Computed values

Compound, System, Method, Remark, Stable charge with the Fermi level at the VBM of GaN [e], Stable charge with the Fermi level at the CBM of GaN [e]
H interstitial near the HfO₂/GaN(0001) interface, "0.1 Å into the GaN from interface 2, the N face, (000-1), of GaN against HfO2, bonded to 1 N at charge +1, bonded to 2 Hf at charge -1", HSE06, one site in one model; shallow levels aren't counted, 1, -1
O-vacancy defect near the interface between Al₂SiO₅ and GaN(0001), "1.1 Å into the amorphous Al2SiO5 from interface 2, the N face, (000-1), of GaN against Al2SiO5", r2SCAN, one site in one model; shallow levels aren't counted; a lower structure may be missing, 2, 0.00
interstitial H near SiO₂ on polar GaN faces, "1.6 Å into the amorphous SiO2 from interface 1, the Ga face, (0001), of GaN against SiO2, bonded to 1 O at charge +1, bonded to 1 Ga at charge -1", TASK, one site in one model; shallow levels aren't counted, 1, -1
N on O's site near the interface of Al2O3 on GaN(0001), "1.8 Å into the amorphous Al2O3 from interface 2, the N face, (000-1), of GaN against Al2O3, at a site bonded to 3 Al", HSE06, one site in one model; shallow levels aren't counted; includes a wider rearrangement of the stack; the defect moves or rebonds away from this site, 2, -1